{"formula": "the reaction CH2CHCHCH2* + O* → CH2CHCCH2* + OH* on Ir(111)", "xc": "r²SCAN+rVV10//rev-vdW-DF2", "remark": "the same calculation in rev-vdW-DF2 missed its lab check; a lower path, on which other bonds change too, may exist", "Ea relative to separately adsorbed reactants [eV]": 1.67}
{"formula": "the reaction CH2CCHC* + O* → CHCCHC* + OH* on Ru(0001)", "xc": "optB88-vdW//rev-vdW-DF2", "remark": "the same calculation in rev-vdW-DF2 missed its lab check", "Ea relative to separately adsorbed reactants [eV]": 1.64}
{"formula": "MoO2(CH3)Cl + H → MoO2Cl + CH4 reaction with all species adsorbed on Mo(111)", "xc": "optB88-vdW//rev-vdW-DF2", "remark": "the same calculation in rev-vdW-DF2 missed its lab check", "Ea relative to separately adsorbed reactants [eV]": 0.87}
{"formula": "the reaction Ti(N(CH3)2)4* + H* → Ti(N(CH3)2)3* + HN(CH3)2* on Si-terminated C54-TiSi2(111)", "xc": "rev-vdW-DF2", "remark": "this method missed its lab check; a lower path, on which other bonds change too, may exist; the barrier may be far too high, as the path may not begin at the reactant's lowest pose; only an estimate, as no saddle converged", "Ea relative to separately adsorbed reactants [eV]": 1.29}
{"formula": "Rh(CH3)F5 + H → RhF5 + CH4 reaction with all species adsorbed on Rh(111)", "xc": "rev-vdW-DF2", "remark": "this method missed its lab check; the saddle is only one stage's, and another may be higher; a much lower path may exist; DFT didn't follow the whole path", "Ea relative to separately adsorbed reactants [eV]": 1.22}
{"formula": "elementary step ScHI2* + H* → ScI2* + H2* on Al/Sc-terminated Al3Sc(111)", "xc": "r²SCAN+rVV10//rev-vdW-DF2", "remark": "the same calculation in rev-vdW-DF2 missed its lab check; the saddle is only one stage's, and another may be higher; DFT didn't follow the whole path", "Ea relative to separately adsorbed reactants [eV]": 0.87}
{"formula": "reaction Cu(hfac)(vtms)* + O* → Cu(CF3C(O)CC(CF3)O)(vtms)* + OH* on Cu(111)", "case": "hfac: hexafluoroacetylacetonate, vtms: vinyltrimethylsilane, SiC5H12", "xc": "optB88-vdW//rev-vdW-DF2", "remark": "the same calculation in rev-vdW-DF2 missed its lab check", "Ea relative to separately adsorbed reactants [eV]": 1.46}